transition state of the gas-phase protolysis Pt(MeCp)(CH3)3 + CH3SH → Pt(CH3S)(MeCp)(CH3)2 + CH4, singlet PES by ωB97X-D3(BJ) -> absolute frequency of the imaginary mode 1229 1/cm, length of the additional Pt-H bond between the two reactants 1.86 Å, MBO(Pt–H) for the additional bond between reactants 1 and 2 0.14, net Hirshfeld charge on the first reactant moiety 0.07 e
the transition state of the gas-phase abstraction In(CH3)3 + CF3 → In(CH2)(CH3)2 + CHF3, doublet path by ωB97X-D3(BJ) -> absolute frequency of the imaginary mode 1662 1/cm, net Hirshfeld charge on the first reactant moiety 0.03 e, sum of atomic spin populations over the first reactant 0.50
transition state for the gas-phase ligand-exchange reaction Rh(CH2CHCH2)(CO)2 + SiCl(CH3)3 → RhCl(CO)2 + Si(CH2CHCH2)(CH3)3, step 1 of the 2-step path with 2S+1 = 1 by ωB97X-D3(BJ) -> absolute frequency of the imaginary mode 136 1/cm, length of the additional Rh-Si bond between the two reactants 2.67 Å, MBO(Rh–Si) for the additional bond between reactants 1 and 2 0.34, net Hirshfeld charge on the first reactant moiety 0.09 e
transition state for formation of In(SiCl3)Cl2 and SiCl4 from InCl3 and Si2Cl6 by homogeneous vapor-phase silylation, singlet PES by ωB97X-D3(BJ) -> absolute frequency of the imaginary mode 135 1/cm, length of the additional In-Cl bond between the two reactants 2.54 Å, MBO(In–Cl) for the additional bond between reactants 1 and 2 0.42, net Hirshfeld charge on the first reactant moiety 0.04 e
abstraction TS for Nb(CH3O)5(g) + OH(g) → Nb(CH3O)4(HCHO)(g) + H2O(g), S = 1/2 pathway by ωB97X-D3(BJ) -> absolute frequency of the imaginary mode 560 1/cm, length of the additional Nb-O bond between the two reactants 2.08 Å, MBO(Nb–O) for the additional bond between reactants 1 and 2 0.73, net Hirshfeld charge on the first reactant moiety 0.20 e, sum of atomic spin populations over the first reactant 0.91
transition state of the gas-phase ligand exchange Rh(hfac)(CO)2 + BH3 → RhH(CO)2 + BH2OC(CF3)(CHC(CF3)(O)), singlet path, step 2 of 2; hfac: hexafluoroacetylacetonate by ωB97X-D3(BJ) -> absolute frequency of the imaginary mode 249 1/cm, length of the additional Rh-B bond between the two reactants 2.29 Å, MBO(Rh–B) for the additional bond between reactants 1 and 2 0.51, net Hirshfeld charge on the first reactant moiety 0.18 e
gas-phase Ir(CH2CHCH2)(CO)3 + CH3CH2I → Ir(CH2CHCH2)(C2H5)I(CO)3 oxidative addition transition state, singlet PES by ωB97X-D3(BJ) -> absolute frequency of the imaginary mode 436 1/cm, net Hirshfeld charge on the first reactant moiety -0.05 e
gas-phase Pt(CH3)2 + SiHCl3 → PtH(SiCl3)(CH3)2 oxidative addition transition state, step 2 of the 2-step path with 2S+1 = 1 by ωB97X-D3(BJ) -> absolute frequency of the imaginary mode 26 1/cm, net Hirshfeld charge on the first reactant moiety 0.13 e
transition state of the gas-phase abstraction Co(acac)2 + NH2 → Co(CH3C(O)CHC(CH2)O)(acac) + NH3, quintet path; acac: acetylacetonate by ωB97X-D3(BJ) -> absolute frequency of the imaginary mode 1773 1/cm, net Hirshfeld charge on the first reactant moiety 0.02 e, sum of atomic spin populations over the first reactant 3.43
third transition state in the aqueous cleavage of the Si-N bond of Si(NH2)2F-NHSiH3 (a cluster model of silicon nitride) by HF2⁻ with NH4⁺, 3 further explicit waters, etchant at 1 mol/L, its parts already together, associative path; at this point: Si-O forms by B3LYP-D4/C-PCM -> imaginary-mode frequency νi (magnitude) 82 1/cm
transition state of the gas-phase reaction Hf(CH3)2Cp2 + SiH3OSiOSiH3 → Hf(Si(CH3)(OSiH3)2)(CH3)Cp2, singlet path; second reactant: a molecular model of a twofold Si, which is a silylene; surface modeled: silica by ωB97X-D3(BJ) -> absolute frequency of the imaginary mode 31 1/cm, net Hirshfeld charge on the first reactant moiety 0.07 e
the transition state of the gas-phase oxidative addition Ir(hfac)(CO)2 + CH4 → IrH(hfac)(CH3)(CO)2, singlet path; hfac: hexafluoroacetylacetonate by ωB97X-D3(BJ) -> absolute frequency of the imaginary mode 955 1/cm, net Hirshfeld charge on the first reactant moiety -0.07 e
the transition state of the gas-phase protolysis SiH3CH3 + H2 → SiH4 + CH4, singlet path by ωB97X-D3(BJ) -> absolute frequency of the imaginary mode 1667 1/cm, length of the additional Si-H bond between the two reactants 1.64 Å, MBO(Si–H) for the additional bond between reactants 1 and 2 0.33, net Hirshfeld charge on the first reactant moiety 0.04 e
the transition state of the gas-phase abstraction Ta(CH3O)5 + NH2 → Ta(CH3O)4(HCHO) + NH3, doublet path by ωB97X-D3(BJ) -> absolute frequency of the imaginary mode 854 1/cm, length of the additional Ta-N bond between the two reactants 2.34 Å, MBO(Ta–N) for the additional bond between reactants 1 and 2 0.41, net Hirshfeld charge on the first reactant moiety -0.12 e, sum of atomic spin populations over the first reactant 0.39
abstraction TS for ReCl5(g) + CH3(g) → ReCl4(g) + CH3Cl(g), quartet path by ωB97X-D3(BJ) -> absolute frequency of the imaginary mode 306 1/cm, net Hirshfeld charge on the first reactant moiety -0.10 e, sum of atomic spin populations over the first reactant 2.25
transition state of the gas-phase oxidative addition TaHCp2 + NH3 → TaH2(NH2)Cp2, singlet PES by ωB97X-D3(BJ) -> absolute frequency of the imaginary mode 1372 1/cm, net Hirshfeld charge on the first reactant moiety 0.12 e
the transition state of the gas-phase protolysis BBr2NH2 + NH3 → BBr(NH2)2 + HBr, singlet path by ωB97X-D3(BJ) -> absolute frequency of the imaginary mode 221 1/cm, net Hirshfeld charge on the first reactant moiety -0.36 e
the transition state of the gas-phase protolysis BBr3 + HN(CH3)2 → BBr2N(CH3)2 + HBr, singlet path by ωB97X-D3(BJ) -> absolute frequency of the imaginary mode 252 1/cm, net Hirshfeld charge on the first reactant moiety -0.33 e
transition state for conversion of BBr2F and HF into BBrF2 and HBr by homogeneous vapor-phase protonolysis, singlet PES by ωB97X-D3(BJ) -> absolute frequency of the imaginary mode 914 1/cm, net Hirshfeld charge on the first reactant moiety -0.10 e
transition state of the gas-phase ligand exchange Ti(N(CH3)2)3Cp + Si2H6 → TiH(N(CH3)2)2Cp + CH3N(CH3)SiH2SiH3, singlet PES by ωB97X-D3(BJ) -> absolute frequency of the imaginary mode 95 1/cm, net Hirshfeld charge on the first reactant moiety 0.21 e
transition state for the gas-phase ligand-exchange reaction SiF4 + TiCl4 → SiClF3 + TiCl3F, singlet PES by ωB97X-D3(BJ) -> absolute frequency of the imaginary mode 78 1/cm, net Hirshfeld charge on the first reactant moiety -0.15 e
transition state of the gas-phase protolysis Ti(N(CH3)2)3Cp + CH3OH → Ti(N(CH3)2)2(CH3O)Cp + HN(CH3)2, singlet PES by ωB97X-D3(BJ) -> absolute frequency of the imaginary mode 634 1/cm, net Hirshfeld charge on the first reactant moiety 0.07 e
the transition state of the gas-phase abstraction Cu(P(CH3)3)Cp + CH3 → Cu(P(CH2)(CH3)2)Cp + CH4, doublet path by ωB97X-D3(BJ) -> absolute frequency of the imaginary mode 1845 1/cm, net Hirshfeld charge on the first reactant moiety -0.01 e, sum of atomic spin populations over the first reactant 0.50
the transition state of the gas-phase ligand exchange SiCl(CH3)3 + GeH4 → SiH(CH3)3 + GeH3Cl, singlet path by ωB97X-D3(BJ) -> absolute frequency of the imaginary mode 197 1/cm, length of the additional Si-Ge bond between the two reactants 3.02 Å, MBO(Si–Ge) for the additional bond between reactants 1 and 2 0.18, net Hirshfeld charge on the first reactant moiety -0.12 e
transition state for conversion of Al(CH3)2Cl and HBr into Al(CH3)2Br and HCl by homogeneous vapor-phase protonolysis, singlet PES by ωB97X-D3(BJ) -> absolute frequency of the imaginary mode 509 1/cm, net Hirshfeld charge on the first reactant moiety -0.03 e
transition state on the gas-phase abstraction pathway from IrH(PF3)4 + Cl to Ir(PF3)4 + HCl, S = 1/2 pathway by ωB97X-D3(BJ) -> absolute frequency of the imaginary mode 599 1/cm, length of the additional Ir-Cl bond between the two reactants 3.04 Å, MBO(Ir–Cl) for the additional bond between reactants 1 and 2 0.24, net Hirshfeld charge on the first reactant moiety 0.22 e, sum of atomic spin populations over the first reactant 0.55
transition state for the gas-phase ligand-exchange reaction GeH4 + BCl3 → GeH3Cl + BHCl2, singlet PES by ωB97X-D3(BJ) -> absolute frequency of the imaginary mode 311 1/cm, length of the additional Ge-B bond between the two reactants 2.65 Å, MBO(Ge–B) for the additional bond between reactants 1 and 2 0.15, net Hirshfeld charge on the first reactant moiety 0.27 e
transition state for the gas-phase ligand-exchange reaction PtCl2(CO)2 + Al(C2H5)3 → Pt(C2H5)Cl(CO)2 + Al(C2H5)2Cl, singlet PES by ωB97X-D3(BJ) -> absolute frequency of the imaginary mode 156 1/cm, net Hirshfeld charge on the first reactant moiety 0.25 e
the transition state of the gas-phase protolysis SnCl4 + CH3C(O)OH → Sn(CH3C(O)O)Cl3 + HCl, singlet path by ωB97X-D3(BJ) -> absolute frequency of the imaginary mode 51 1/cm, net Hirshfeld charge on the first reactant moiety 0.05 e
the transition state of the gas-phase silylation TaH3Cp2 + SiH4 → TaH3(SiH3)Cp + CpH, singlet path by ωB97X-D3(BJ) -> absolute frequency of the imaginary mode 25 1/cm, length of the additional Ta-H bond between the two reactants 1.92 Å, MBO(Ta–H) for the additional bond between reactants 1 and 2 0.30, hydrogen–silicon interatomic distance (shorter additional reactant–reactant bond) 1.65 Å, Mayer BO (H-Si, shorter additional reactant–reactant bond) 0.50, d(H–Si) of the longer extra bond linking the two reactants 1.76 Å
transition state for conversion of AlH(CH3)2 and PH3 into AlH(CH3)(PH2) and CH4 by homogeneous vapor-phase protonolysis, singlet PES by ωB97X-D3(BJ) -> absolute frequency of the imaginary mode 1304 1/cm, length of the additional Al-H bond between the two reactants 1.71 Å, MBO(Al–H) for the additional bond between reactants 1 and 2 0.24, net Hirshfeld charge on the first reactant moiety -0.01 e
transition state for the gas-phase ligand-exchange reaction Ta(CH3)3Cl2 + SiCl(CH3)3 → Ta(CH3)2Cl3 + Si(CH3)4, singlet PES by ωB97X-D3(BJ) -> absolute frequency of the imaginary mode 212 1/cm, net Hirshfeld charge on the first reactant moiety -0.05 e